PBEsol run on Ir diffusion in bulk hcp Ru (remark: the same calculation in r2SCAN missed its lab check) finished: relative energy of substitutional Ir, referenced to the most stable Ir state there = 0.00 eV, relative energy of the substitutional Ir–vacancy pair on Ru sites, referenced to the most stable Ir state there = 3.01 eV